## Ba₄GeS₄Se₄Si (Pm), +0.75% [010] uniaxial strain
MACE-MPA-0 (machine-learned potential) results
total energy per atom referenced to zero strain: 0.229 meV atom⁻¹
longitudinal stress in uniaxial tension (+) or compression (−): 0.319 GPa

## HgMgSe₃Zn (P3m1), under biaxial strain of -2% in the (112̄0) plane
AM05 results
total energy per atom referenced to zero strain: 5.484 meV atom⁻¹
mean in-plane stress σ∥ (positive = tensile): -1.638 GPa

## Cu₂LaS₄Y (P3̄m1), under biaxial strain of -0.75% in the (112̄0) plane
r2SCAN meta-GGA results
total energy per atom referenced to zero strain: 1.083 meV atom⁻¹
mean in-plane stress σ∥ (positive = tensile): -0.839 GPa

## Cs₂H₄Pd (P4₂/mnm), uniaxial [001] strain of +3.6%, laterally clamped
DFT-LDA results
total energy per atom referenced to zero strain: 1.587 meV atom⁻¹
longitudinal stress in uniaxial tension (+) or compression (−): 0.664 GPa